With HSE12s, we obtain for the neutral lanthanum vacancy in tetragonal SnPt3La (space group No. 99) (30-atom supercell) a density of states within about 0.4 eV of the Fermi level of 0.340 states/eV per atom. With HSE06, we obtain for a germanium dopant on a tin site (site 3 of 6) in triclinic Sn2CuAu (space group No. 1) (1 out of 12) a density of states within about 0.4 eV of the Fermi level of 0.324 states/eV per atom. Calculations on monoclinic AsS (space group No. 12) with HSE06+D3(BJ) yield a density of states within about 0.4 eV of the Fermi level of 0.031 states/eV per atom. Calculations on a cadmium dopant on a magnesium site in tetragonal ZnRh5Mg2B2 (space group No. 127) (1 out of 8) with HISS yield a density of states within about 0.4 eV of the Fermi level of 0.241 states/eV per atom. Calculations on Hf3Ta4C7 (space group P-1) with OFR2 yield a density of states within about 0.4 eV of the Fermi level of 0.272 states/eV per atom. With HSE06, we obtain for the neutral barium vacancy in orthorhombic SrBaGe2 (space group No. 26) (32-atom supercell) a density of states within about 0.4 eV of the Fermi level of 0.232 states/eV per atom. With vdW-DF-C09, we obtain for a zinc dopant on a nickel site in cubic Ni4ScMg (space group No. 216) (1 out of 16) a density of states within about 0.4 eV of the Fermi level of 0.782 states/eV per atom. Calculations on tetragonal Ni2RuMgC (space group No. 123) with vdW-DF-cx (remark: doubtful: the average over energy may be far from the value at the Fermi level itself, and can even change the other way) yield a density of states within about 0.4 eV of the Fermi level of 0.491 states/eV per atom. Calculations on an arsenic dopant on a bismuth site in tetragonal BiIn2Pt9 (space group No. 123) (1 out of 4) with r2SCAN+SOC yield a density of states within about 0.4 eV of the Fermi level of 0.461 states/eV per atom. Calculations on tetragonal Al5V4 (space group No. 139) with PBEsol yield a density of states within about 0.4 eV of the Fermi level of 0.718 states/eV per atom, a shear modulus (Hill average) of 64.17 GPa, a Young's modulus (Hill average) of 167.3 GPa, an elastic constant C11 of 245.5 GPa, an elastic constant C12 of 60.51 GPa and an elastic constant C13 of 118.5 GPa. With PBEsol, we obtain for the neutral silicon vacancy (site 1 of 7) in monoclinic Ti7TaSi7Ge (space group No. 6) (32-atom supercell) a density of states within about 0.4 eV of the Fermi level of 0.659 states/eV per atom. Calculations on monoclinic Ir2Ba2BGe2 (space group No. 12) with rev-vdW-DF2 yield a density of states within about 0.4 eV of the Fermi level of 0.376 states/eV per atom. With r2SCAN+SOC, we obtain for an aluminum dopant on a silicon site (next to 2 Ni) in monoclinic NiPt2HfSi4 (space group No. 6) (1 out of 16) a density of states within about 0.4 eV of the Fermi level of 0.345 states/eV per atom. With r2SCAN+D3(BJ), we obtain for As substituting for Se in HfSeTe (space group C2/m) (1 in 12) a density of states within about 0.4 eV of the Fermi level of 0.162 states/eV per atom. With PBEsol, we obtain for a neutral Te vacancy (next to 1 Ga and 5 In) in In2GaTe2Se (space group I4mm) (30-atom cell) a density of states within about 0.4 eV of the Fermi level of 0.374 states/eV per atom. Calculations on the neutral lanthanum vacancy (site 2 of 5) in tetragonal AlYLa14 (space group No. 123) (32-atom supercell) with HSE12s yield a density of states within about 0.4 eV of the Fermi level of 1.280 states/eV per atom. Calculations on cubic Zn7Rh (space group No. 225) with PBEsol yield a density of states within about 0.4 eV of the Fermi level of 0.340 states/eV per atom. With GFN1-xTB (tight binding), we obtain for a neutral W-on-Nb antisite in Nb2WMoSe8 (space group P-6m2) (36-atom cell) a density of states within about 0.4 eV of the Fermi level of 0.534 states/eV per atom. Calculations on trigonal Cu5Ag4Co3 (space group No. 156) with PBEsol yield a density of states within about 0.4 eV of the Fermi level of 0.591 states/eV per atom, a spin polarisation near the Fermi level of -47.15 % and a largest spin moment on one atom of 1.746 μB. Calculations on neutral silicon on the niobium site in tetragonal WNbGeSi3 (space group No. 99) (24-atom supercell) with r²SCAN yield a density of states within about 0.4 eV of the Fermi level of 0.291 states/eV per atom. Calculations on a neutral S vacancy (next to 3 Al and 1 Zn) in ZnAl5S8 (space group I-4m2) (28-atom cell) with HSE06 yield a density of states within about 0.4 eV of the Fermi level of 0.136 states/eV per atom. Calculations on CaPd7 (space group Fm-3m) with SCAN+rVV10 yield a density of states within about 0.4 eV of the Fermi level of 1.127 states/eV per atom. Calculations on Co substituting for Cr in YbCr4Al8 (space group I4/mmm) (25% Co) with r²SCAN (remark: 4f moments left out) yield a density of states within about 0.4 eV of the Fermi level of 0.446 states/eV per atom, a spin polarisation near the Fermi level of -6.46 %, a net spin moment of the cell of 6.108 μB and a largest spin moment on one atom of 2.926 μB. With r2SCAN+rVV10, we obtain for the neutral hydrogen interstitial in monoclinic Ni4Pd3IrSi8 (space group No. 8) (32-atom supercell) a density of states within about 0.4 eV of the Fermi level of 0.279 states/eV per atom.